According to r2SCAN, the (001) face of LaAu (#62) (8.9 Å film) has a near-Fermi-level density of states (DOS, window half-width ≈ 0.2 eV) of 0.966 states/eV per atom.